We ran DFT (r2SCAN) on a Zn atom (neighbours O at 1.96, 2.09 and 2.18 Å; H at 1.54 Å; nearest metal Ga at 3.07 Å; 1.54 Å from the defect) at interstitial H (charge -1; as H on metal; nearest metals Zn at 1.5 Å, Ga at 2.5 Å, Ga at 2.7 Å, In at 2.9 Å and Ga at 3.0 Å) in melt-quenched amorphous InGaZnO4 (quench rate 3 K/ps) (remark: not checked against measurements; a learned potential made the glass; usually not the lowest form at this charge; includes a lasting rearrangement of the glass; without the cell's charged background, about 0.2 eV higher per unit of positive charge; with the core hole its sign may differ) and found that its initial-state chemical shift of the Zn 1s binding energy from its mean in the defect-free film is 0.42 eV and its initial-state Zn 1s core-level shift (CLS) from the same atom's binding energy in the pristine structure is 0.04 eV.